HSE06 predicts that PtSe [P4$_2$/mmc] has a computed lowest direct bandgap of 1.26 eV.
r²SCAN gives zinc-blende Ge$_{0.5}$Si$_{0.5}$ [F$\bar{4}$3m] a phonon thermal conductivity κ$_{ph}$ in the direction where it is highest, from the Boltzmann equation with r2SCAN at 300 K of 135.14 W/(m·K).